Simulation summary

Calculations on the reaction Ru(CO)* → Ru* + CO* on Ru(0001) with RPBE//rev-vdW-DF2 (remark: this method puts whole depositions too far uphill) yield a reaction energy (each species adsorbed separately) of -0.22 eV.